With revPBE0, we obtain for HgCrF6 (R-3) a calculated gap between filled and empty levels of 3.692 eV and a largest spin moment on one atom of 1.935 μB. Calculations on a substitutional bismuth impurity at the tellurium site (site 4 of 4) in HfSnTe₄ (Cmc2₁) (1 in 24) with r2SCAN+D3(BJ) yield a lattice constant a of 4.031 Å, a lattice constant b of 16.45 Å, a lattice constant c of 11.44 Å, a mean distance from the doped site to its 3 nearest neighbours of 3.018 Å and a change in volume per atom of -0.536 %. With r2SCAN+D3(BJ)-ATM, we obtain for the (001) surface of VOF (P41212) (7.6 Å film) an ionization potential of 3.7 eV. With LDA, we obtain for Mn₂GeBr₆ (C2/m) a calculated widest gap near the Fermi level of 1.189 eV and a calculated gap between filled and empty levels of 1.189 eV. Calculations on a substitutional tantalum impurity at the vanadium site (site 2 of 2) in V₄InC₂Sb (P6̄m2) (1 in 16) with r2SCAN+SOC (remark: doubtful: it includes the strain energy of another functional's geometry) yield a substitution energy of 0.0 eV. With PBEsol, we obtain for neutral antisite platinum on the copper sublattice in PtCuAl₂ (Fm3̄m) (32-atom cell) a density of states within about 0.4 eV of the Fermi level of 0.228 states/eV per atom. With mBEEF, we obtain for the (101) face of Ta₅RhPt₄ (P4/mmm) (11.1 Å film) a density of states within about 0.2 eV of the Fermi level of 0.839 states/eV per atom. With r²SCAN, we obtain for In₂GaAlN₄ (P4̄2m) a lattice constant a of 4.687 Å and a lattice constant c of 4.758 Å. Calculations on TaNbCrRu (P4mm) with PBEsol yield an elastic Debye temperature of 383.6 K. Calculations on a neutral vanadium vacancy defect (8-fold site) in V₄Mo₃Fe (P4/mmm) (32-atom cell) with PBEsol yield a density of states within about 0.4 eV of the Fermi level of 0.924 states/eV per atom, a spin polarisation near the Fermi level of 12.82 %, a net spin moment of the cell of 1.951 μB and a largest spin moment on one atom of 1.125 μB. With BEEF-vdW, we obtain for the (100) face of Hf₂CuGa₂ (P4/mbm) (12.7 Å film) a density of states within about 0.2 eV of the Fermi level of 0.489 states/eV per atom. With optPBE-vdW, we obtain for the (100) face of ScRhCoSi₂ (I4̄m2) (5.8 Å film) a work function of 4.6 eV.